[r2SCAN+rVV10] orthorhombic Ta3Nb2Re [Cmmm]: E_f = -0.18 eV atom⁻¹
[r²SCAN] Zr7Se [Fm-3m]: shear modulus μ = 32 GPa, modulus of elasticity = 87 GPa
[the study of a defect (r2SCAN, against HSE06's band edges)] triclinic Ca2Bi2O5 [P-1], Ag(i) center: mid-gap defect formation energy in the most favourable chemical-potential limit = 1.94 eV, formation energy of the interstitial with the Fermi level at midgap, referenced to the pure element = 1.94 eV
[r²SCAN] (131) orthorhombic TiCo5 surface [Cmmm]: E_surf = 2.40 J m⁻²
[HISS] monoclinic KSi2P3 [C2/c]: band gap calculated with HISS = 2.00 eV, theoretical HISS minimum direct gap minus fundamental gap = 0.08 eV
[r²SCAN] (110) tetragonal Ti4Co4Ge7 surface [I4/mmm], ISPIN = 1: electron work function = 4.75 eV
[r²SCAN] monoclinic Nd(OH)2Cl [P21/m] (remark: 4f moments left out): net spin moment = 0.00 μB/atom
[r2SCAN+rVV10] monoclinic Ba2SrIrO6 [C2/m]: E_f = -2.37 eV atom⁻¹
[HSE] Mg6VO8 [Fm-3m]: highest magnetic moment on any atom = 0.78 Bohr magnetons, saturation magnetization = 0.00 T, magnetic energy difference ΔE = E_other − EFM (lowest-energy other order) = -1 meV per magnetic atom
[r²SCAN] triclinic Tc3Fe9Co [P1]: formation energy of the most stable exchange antisite pair = -0.18 eV
[r²SCAN] (110) cubic Gd2Ti2O7 surface [Fd-3m]: adsorption energy for NH3 bound to a cationic metal or metalloid centre = -1.03 eV
[r²SCAN] triclinic Y16ZnRu15O48 [P-1]: bulk modulus K = 203 GPa
[r²SCAN] rhombohedral Li6Cu7 [R-3m]: atomic volume = 13.7 Å^3/atom
[r²SCAN] monoclinic Na2In2SiS6 [Cc]: bulk modulus K = 25 GPa
[r2SCAN+rVV10] (110) tetragonal Pb3GeTe4 surface [P4/mmm]: ionization potential = 4.72 eV
[r²SCAN] orthorhombic ScFe6Al6 [Immm]: bulk modulus K = 128 GPa